[r²SCAN+rVV10] amorphous Al2O3 bearing 7.2 OH groups per square nanometer, surface Al atom (bonded to 5 O, and to F of the adsorbate; 2.0 Å below the adsorbate-free surface's top heavy atom) beside intact adsorbed SiMe3F, coverage 0.90 per nm² (remark: one small patch, and a learned potential made the glass; the surface is metastable, as it has a lower form): shortest bond length Al-O = 1.82 Å, longest bond length Al-O = 2.04 Å, bond length Al-F (to the adsorbate) = 1.98 Å